1. tetragonal BaMn$_{2}$P$_{2}$ [I4/mmm], hydrogen at an interstitial site: r2SCAN meta-GGA excess volume of the cell with one added H atom over the pristine cell -0.1 Å³, ΔM$_{tot}$ of the cell on adding one H atom 0.00 μ_B
2. monoclinic Y$_{2}$Ir$_{2}$Si [C2/c], hydrogen at an interstitial site: r2SCAN meta-GGA excess volume of the cell with one added H atom over the pristine cell 3.7 Å³, ΔM$_{tot}$ of the cell on adding one H atom 0.00 μ_B
3. RbFe2P2 [I4/mmm], interstitial H: r2SCAN meta-GGA excess volume of the cell with one added H atom over the pristine cell -1.0 Å³, ΔM$_{tot}$ of the cell on adding one H atom 0.00 μ_B
4. monoclinic Cd$_{5}$ZnO$_{6}$ [C2/m], hydrogen at an interstitial site: r2SCAN meta-GGA excess volume of the cell with one added H atom over the pristine cell 8.9 Å³, ΔM$_{tot}$ of the cell on adding one H atom 0.00 μ_B
5. orthorhombic MgTa$_{2}$N$_{4}$ [Cmcm], hydrogen at an interstitial site: r2SCAN meta-GGA excess volume of the cell with one added H atom over the pristine cell 3.0 Å³, ΔM$_{tot}$ of the cell on adding one H atom 0.00 μ_B
6. cubic In$_{4}$As$_{3}$P [P$\bar{4}$3m], hydrogen at an interstitial site: r2SCAN+rVV10 excess volume of the cell with one added H atom over the pristine cell 11.0 Å³, ΔM$_{tot}$ of the cell on adding one H atom 0.93 μ_B
7. hexagonal CaAl$_{2}$P$_{2}$ [P6$_{3}$/mmc], hydrogen at an interstitial site: r2SCAN meta-GGA excess volume of the cell with one added H atom over the pristine cell 6.1 Å³, ΔM$_{tot}$ of the cell on adding one H atom 0.00 μ_B
8. cubic Gd$_{3}$Cu$_{3}$Sb$_{4}$ [I$\bar{4}$3d], hydrogen at an interstitial site: r2SCAN meta-GGA excess volume of the cell with one added H atom over the pristine cell 5.2 Å³, ΔM$_{tot}$ of the cell on adding one H atom 0.91 μ_B
9. monoclinic Y$_{4}$C$_{7}$ [P2$_{1}$/c], hydrogen at an interstitial site: r2SCAN meta-GGA excess volume of the cell with one added H atom over the pristine cell 1.3 Å³, ΔM$_{tot}$ of the cell on adding one H atom 0.00 μ_B
10. monoclinic InGa$_{2}$As$_{3}$ [Cc], hydrogen at an interstitial site: r2SCAN meta-GGA excess volume of the cell with one added H atom over the pristine cell 19.8 Å³, ΔM$_{tot}$ of the cell on adding one H atom 0.00 μ_B
11. orthorhombic MgHg$_{2}$Se$_{3}$ [Imm2], hydrogen at an interstitial site: r2SCAN+rVV10 excess volume of the cell with one added H atom over the pristine cell 21.6 Å³, ΔM$_{tot}$ of the cell on adding one H atom 0.00 μ_B
12. orthorhombic Zr$_{3}$N$_{4}$, hydrogen at an interstitial site: r2SCAN meta-GGA excess volume of the cell with one added H atom over the pristine cell 3.4 Å³, ΔM$_{tot}$ of the cell on adding one H atom 0.00 μ_B
13. half-Heusler GdPdBi, hydrogen at an interstitial site: r2SCAN meta-GGA excess volume of the cell with one added H atom over the pristine cell 2.2 Å³, ΔM$_{tot}$ of the cell on adding one H atom 0.01 μ_B